Calculated properties

compound; system; theory; remark; Fermi level above the amorphous InGaZnO4 VBM at which charge states +1 and 0 have equal formation energy [eV]
nitrogen on the oxygen site near the interface of a-SiO2 on a-InGaZnO4; 0.8 Å deep in the a-InGaZnO4 layer measured from interface 1, bonded to 1 Ga, 1 In and 1 Si; r2SCAN; "one site in one model; a metastable level in HSE06; the glass itself may hold the carrier; includes a wider rearrangement of the stack; the same calculation in HSE06 missed its lab check"; 0.69